Computed values

[PBE] GaBIn2P4 (space group #115), 1:1 superlattice: mean atomic volume = 21 Å³ per atom
[PET-OMat-S (machine-learned potential)] ordered Ta0.5Nb0.5As0.5P0.5 (space group #25), 1:1 superlattice: mean atomic volume = 17 Å³ per atom